Simulation summary

tetragonal Sc2GaN3 [I4/mmm, no. 139] was studied in TPSS, where its hole mass (harmonic mean over directions) equals 0.345 m_e.
tetragonal Li2SiN2 [I4/mmm, no. 139] was studied in optB86b-vdW, where its hole mass (harmonic mean over directions) equals 1.320 m_e.
cubic K3Bi was studied in GLLB-SC, where its hole mass (harmonic mean over directions) equals 0.588 m_e.
B3 BeSe was studied in DFT-PBEsol, where its hole mass (harmonic mean over directions) equals 0.352 m_e, its shear modulus (Hill average) equals 54.17 GPa, its Young's modulus (Hill average) equals 132.8 GPa, its elastic constant C11 equals 132.5 GPa and its elastic constant C12 equals 54.80 GPa.
Within DFT-PBEsol, ZnTe [F-43m] is found to have a hole mass (harmonic mean over directions) of 0.182 m_e. Measurements on it find a hole mass of 0.6 m_e (zinc blende, single value).
α-GeTe (+0.8% equibiaxial strain in (0001)) was studied in SCAN (remark: doubtful), where its hole mass (harmonic mean over directions) equals 0.124 m_e. Experiment gives GeTe (R3m) a hole mass of 0.3 m_e (2e+20 carriers per cm³, density-of-states).
rock salt LiCl [Fm-3m, no. 225] was studied in DFT-PBE (remark: doubtful), where its hole mass (harmonic mean over directions) equals 1.186 m_e.
Within PW91, MgZnO2 [P4/mmm] is found to have a hole mass (harmonic mean over directions) of 0.771 m_e.
ScAlN2 [P4/mmm] (-0.5% uniaxial strain along [110]) was studied in GLLB-SC, where its hole mass (harmonic mean over directions) equals 0.428 m_e.
rhombohedral RbLaS2 [R-3m, no. 166] (constrained to the KLaS2 lattice) was studied in DFT-PBEsol (remark: doubtful), where its hole mass (harmonic mean over directions) equals 0.718 m_e.
trigonal SrMg2N2 [P-3m1, no. 164] (-0.8% equibiaxial strain in (0001)) was studied in DFT-PBEsol, where its hole mass (harmonic mean over directions) equals 0.485 m_e, its shear modulus (Hill average) equals 75.47 GPa, its Young's modulus (Hill average) equals 182.5 GPa, its elastic constant C11 equals 203.8 GPa and its elastic constant C12 equals 60.04 GPa.
rock salt LiF (under biaxial strain of +1% in the (111) plane, other dimensions fixed) was studied in DFT-PBE (remark: doubtful), where its hole mass (harmonic mean over directions) equals 2.485 m_e.
antifluorite Li2S [Fm-3m] (-1.2% biaxial strain in the (111) plane) was studied in DFT-PBE, where its hole mass (harmonic mean over directions) equals 0.719 m_e.
alpha-Li2O was studied in mBJ, where its hole mass (harmonic mean over directions) equals 1.732 m_e.
rock salt BaSe [Fm-3m, no. 225] (uniaxial strain ∥ [110]: -0.5%) was studied in DFT-PBEsol, where its hole mass (harmonic mean over directions) equals 0.449 m_e, its energy relative to the unstrained cell equals 0.155 meV/atom and its uniaxial stress, positive in tension equals -0.237 GPa.
Within DFT-PBEsol, NaCl-type MgSe (uniaxial strain ∥ [110]: +1.5%) is found to have a hole mass (harmonic mean over directions) of 0.335 m_e, a shear modulus (Hill average) of 43.31 GPa, a Young's modulus (Hill average) of 105.7 GPa, an energy relative to the unstrained cell of 1.438 meV/atom and a uniaxial stress, positive in tension of 1.493 GPa.